Relaxed structures from a DFT study of Cl2 adsorbed on a free monolayer of WSe2

They can include metastable forms and reference structures, such as a clean host or a free molecule. Learned potentials proposed many of the starting structures, and made any amorphous part.

A slab (Cl2Se32W16), relaxed in r2SCAN+rVV10 with the first atom held:
50
Lattice="13.1999 0 0 -6.5999 11.4314 0 0 0 20" pbc="T T F"
Se 1.65 0.953 5
Se 4.948 0.952 4.995
Se 8.252 0.952 4.996
Se 11.55 0.953 5
Se 0 3.811 5
Se 3.296 3.811 4.996
Se 6.6 3.812 5.003
Se 9.904 3.811 4.996
Se -1.65 6.669 5
Se 1.65 6.669 5
Se 4.949 6.673 4.997
Se 8.251 6.673 4.996
Se -3.3 9.527 4.999
Se 0 9.527 5
Se 3.3 9.527 4.999
Se 6.6 9.527 5
W 0 1.907 6.664
W 3.302 1.907 6.663
W 6.6 1.895 6.66
W 9.899 1.907 6.663
W -1.65 4.763 6.664
W 1.65 4.763 6.664
W 4.939 4.769 6.66
W 8.262 4.77 6.66
W -3.3 7.623 6.664
W 0 7.622 6.664
W 3.3 7.623 6.664
W 6.6 7.62 6.664
W -4.949 10.479 6.664
W -1.651 10.481 6.663
W 1.651 10.481 6.664
W 4.949 10.479 6.664
Se 1.651 0.954 8.328
Se 4.95 0.953 8.33
Se 8.25 0.953 8.33
Se 11.549 0.954 8.329
Se 0 3.811 8.329
Se 3.298 3.811 8.331
Se 6.6 3.812 8.293
Se 9.902 3.811 8.33
Se -1.65 6.669 8.329
Se 1.65 6.669 8.329
Se 4.949 6.671 8.33
Se 8.251 6.671 8.33
Se -3.299 9.528 8.329
Se 0 9.528 8.328
Se 3.299 9.528 8.329
Se 6.6 9.527 8.329
Cl 6.528 3.306 11.078
Cl 6.461 2.819 13.072

A slab (Cl2Se32W16), relaxed in r2SCAN+rVV10 with the first atom held:
50
Lattice="13.1999 0 0 -6.5999 11.4314 0 0 0 20" pbc="T T F"
Se 1.65 0.953 5
Se 4.95 0.953 5
Se 8.249 0.956 4.996
Se 11.551 0.956 4.996
Se 0 3.811 4.999
Se 3.3 3.811 5
Se 6.6 3.811 4.999
Se 9.9 3.811 5
Se -1.65 6.669 5
Se 1.647 6.667 4.995
Se 4.952 6.667 4.995
Se 8.25 6.669 5
Se -3.3 9.527 4.999
Se -0.004 9.526 4.995
Se 3.3 9.527 5.002
Se 6.604 9.526 4.995
W -0.001 1.907 6.664
W 3.3 1.906 6.664
W 6.6 1.907 6.664
W 9.9 1.904 6.663
W -1.649 4.763 6.664
W 1.649 4.765 6.663
W 4.951 4.764 6.663
W 8.249 4.763 6.664
W -3.3 7.622 6.664
W 0.001 7.622 6.663
W 3.3 7.61 6.659
W 6.598 7.622 6.663
W -4.95 10.478 6.664
W -1.65 10.478 6.664
W 1.639 10.485 6.659
W 4.961 10.485 6.659
Se 1.65 0.953 8.329
Se 4.95 0.953 8.328
Se 8.249 0.954 8.329
Se 11.551 0.955 8.329
Se 0 3.811 8.329
Se 3.3 3.812 8.328
Se 6.599 3.811 8.329
Se 9.9 3.81 8.328
Se -1.649 6.669 8.328
Se 1.65 6.668 8.329
Se 4.95 6.668 8.33
Se 8.249 6.669 8.328
Se -3.3 9.527 8.329
Se -0.002 9.526 8.33
Se 3.3 9.527 8.292
Se 6.601 9.526 8.33
Cl 3.257 9.088 11.091
Cl 3.218 8.679 13.102

A slab (Cl2Se32W16), relaxed in r2SCAN+rVV10 with the first atom held:
50
Lattice="13.1999 0 0 -6.5999 11.4314 0 0 0 20" pbc="T T F"
Se 1.65 0.953 5
Se 4.948 0.956 5.004
Se 8.248 0.956 5.004
Se 11.545 0.953 5
Se -0.003 3.813 5.006
Se 3.301 3.812 4.999
Se 6.598 3.813 5.003
Se 9.894 3.813 5
Se -1.654 6.675 5
Se 1.649 6.675 5
Se 4.948 6.672 5.004
Se 8.247 6.672 5.004
Se -3.302 9.53 5.003
Se -0.002 9.53 5.004
Se 3.298 9.529 5.004
Se 6.597 9.529 5.004
W -0.002 1.896 6.664
W 3.296 1.909 6.667
W 6.598 1.909 6.668
W 9.899 1.909 6.667
W -1.663 4.773 6.663
W 1.658 4.772 6.663
W 4.948 4.765 6.668
W 8.247 4.765 6.668
W -3.302 7.625 6.668
W -0.002 7.622 6.667
W 3.297 7.625 6.668
W 6.598 7.624 6.668
W -4.951 10.483 6.668
W -1.653 10.482 6.668
W 1.648 10.482 6.668
W 4.947 10.482 6.668
Se 1.649 0.955 8.335
Se 4.947 0.956 8.332
Se 8.248 0.956 8.332
Se 11.547 0.955 8.334
Se -0.002 3.814 8.296
Se 3.299 3.813 8.334
Se 6.597 3.814 8.333
Se 9.896 3.813 8.334
Se -1.653 6.673 8.334
Se 1.648 6.672 8.334
Se 4.947 6.671 8.332
Se 8.248 6.671 8.332
Se -3.302 9.53 8.333
Se -0.002 9.528 8.332
Se 3.298 9.529 8.333
Se 6.598 9.53 8.333
Cl 0.286 3.697 11.107
Cl 0.555 3.588 13.141

A slab (Cl2Se32W16), relaxed in r2SCAN+rVV10 with the first atom held:
50
Lattice="13.1999 0 0 -6.5999 11.4314 0 0 0 20" pbc="T T F"
Se 1.65 0.953 5
Se 4.953 0.952 4.993
Se 8.25 0.953 4.997
Se 11.546 0.952 4.993
Se -0.001 3.814 4.994
Se 3.301 3.814 4.993
Se 6.6 3.811 4.997
Se 9.9 3.811 4.998
Se -1.65 6.668 4.997
Se 1.649 6.669 4.998
Se 4.949 6.669 4.997
Se 8.25 6.669 4.997
Se -3.298 9.524 4.994
Se 0 9.526 4.998
Se 3.299 9.526 4.998
Se 6.597 9.524 4.993
W -0.011 1.91 6.657
W 3.311 1.912 6.657
W 6.6 1.905 6.661
W 9.9 1.904 6.661
W -1.649 4.764 6.662
W 1.65 4.762 6.661
W 4.949 4.764 6.661
W 8.25 4.763 6.662
W -3.299 7.622 6.662
W -0.001 7.621 6.662
W 3.3 7.621 6.662
W 6.599 7.622 6.661
W -4.951 10.467 6.657
W -1.652 10.48 6.661
W 1.65 10.48 6.662
W 4.951 10.48 6.661
Se 1.649 0.953 8.29
Se 4.952 0.953 8.327
Se 8.25 0.953 8.326
Se 11.548 0.953 8.328
Se -0.001 3.811 8.328
Se 3.301 3.813 8.327
Se 6.6 3.811 8.326
Se 9.9 3.81 8.326
Se -1.65 6.668 8.327
Se 1.65 6.668 8.326
Se 4.95 6.669 8.326
Se 8.249 6.669 8.326
Se -3.3 9.526 8.328
Se -0.001 9.527 8.326
Se 3.3 9.527 8.326
Se 6.598 9.525 8.328
Cl 1.224 0.706 11.079
Cl 0.824 0.474 13.079
